First-principles data

[HSE06] SrAlSiN3 in P21: computed band gap E_g = 4.61 eV
[DD-r2SCANH with spin-orbit coupling] KCuZnTe₂ in I-4m2: computed band gap E_g = 2.09 eV
[HSE06] CaCu2SiSe4 in I-42m: computed band gap E_g = 2.33 eV
[HSE06] SrP₈ in P-1: computed band gap E_g = 1.34 eV
[r2SCANh] ZnAl2O4 spinel in Fd-3m: computed band gap E_g = 5.79 eV
[r2SCAN] LiCa₄In₃ in R32: computed band gap E_g = 0.00 eV
[r2SCAN] Hf₃C₂O in Immm: computed band gap E_g = 0.00 eV
[HSE06] beta-Zn2P2O7 in C2/m: computed band gap E_g = 5.89 eV
[HSE06] 1T-HfSe₂: computed band gap E_g = 1.16 eV; vs observed: band gap = 1.13 eV (CdI2 type, indirect, optical absorption)
[evGW0] CdAs₂ in I4₁22: computed band gap E_g = 0.96 eV; vs observed: band gap = 1.0 eV (tetragonal)
[HSE06] β-Si₃N₄ in P6₃/m: computed band gap E_g = 5.78 eV; vs observed: Si3N4 (amorphous): band gap = 5.0 eV (approximate value)
[DD-r2SCANH with spin-orbit coupling] Mg₂CdO₃ in P-3m1: computed band gap E_g = 4.97 eV
[HSE06] rhombohedral Sb₂Te₃ (remark: without spin-orbit coupling): computed band gap E_g = 0.43 eV; vs observed: band gap = 0.3 eV (tetradymite, 298 K)
[r2SCAN] ZnGa3ON3 in Pmn21: computed band gap E_g = 1.91 eV
[HSE06] Zn₂GeSiN₄ in P2₁: computed band gap E_g = 4.16 eV
[HSE06] Li₂GaAlS₄ in I-4: computed band gap E_g = 4.59 eV